DFT results

(211) intermetallic AgAl2 surface (I4/mcm)
functional: r2SCAN
workfunction: 4.2 eV

orthorhombic In2Mo3O12, interstitial gallium atom
functional: r2SCAN
binding energy for single-Ga insertion: -1.28 eV
relaxation volume of one Ga interstitial: -6.3 Å3
Δμ_tot of the cell upon incorporation of a single Ga atom: 1 μ_B

AgAlSiTe4 (I-4)
functional: HSE06
theoretical band gap: 1.8 eV

SnIrSe (P21/c), temperature: 300
functional: r2SCAN+rVV10
κ_L along the highest-κ direction at 300 K (r2SCAN, BTE): 15.74 W/(m K)
average LTC at 300 K excluding isotope scattering, from r2SCAN Boltzmann transport calculations: 15.96 W/(m K)
r2SCAN BTE 4ph share of heat-carrying phonon scattering at T = 300 K: 2.0 %
phonon mean-free-path at a normalised accumulated thermal conductivity of 0.5 at 300 K (Peierls–Boltzmann equation, r²SCAN): 120.3 nm
lattice contribution to the thermal conductivity along a at 300 K (Boltzmann transport, r2SCAN functional): 15.31 W/(m K)
κ_lat,b (300 K, BTE, r2SCAN): 15.70 W/(m K)

Mn4Co8Ga3As (manganese cobalt gallium arsenide) (R-3m)
functional: r2SCAN
bulk modulus B_0: 198 GPa

alpha-Cd3P2 (P42/nmc)
functional: HSE06
theoretical band gap: 0.7 eV
experimental value: band gap 0.5 eV

Ca8Ge7SiO24 (P-1)
functional: r2SCANh
theoretical band gap: 3.9 eV

Cu2GeTe2Se (Cmc2_1)
functional: r2SCAN
volumetric mass density: 5.91 g/cm³
energy relative to competing phases: 46 meV atom⁻¹
E_coh per atom: 3.27 eV/atom

intermetallic Ho2Os2Al (Immm)
functional: r2SCAN
bulk modulus B_0: 128 GPa

Ba7In3O2 (barium indium oxide) (I4/mmm), (001) slab
functional: r2SCAN
ΔE_ads of undissociated NH3 at the r²SCAN level: -0.56 eV

Ca2Pd4As3 (calcium palladium arsenide) (I-4m2), (001) slab
functional: r2SCAN
E_surf: 0.9 J m-2

MgZnTeSe (I2_12_12_1)
functional: r2SCAN+rVV10
magnetic moment: 0.0 μB/atom

(110) L10 FePd surface
functional: r2SCAN
E_surf: 1.9 J m-2

Ba23Sr8ScO32 (barium strontium scandium oxide) (P4/mmm)
functional: r2SCAN0
volumetric mass density: 5.83 g/cm³
energy relative to competing phases: 65 meV atom⁻¹

intermetallic Sr3Cu8Sn4 (P6_3mc)
functional: r2SCAN
average volume per atom: 20 Å³/atom

Cu8Ga7TaO16 (copper gallium tantalum oxide) (P1)
functional: HSE06
theoretical band gap: 2.0 eV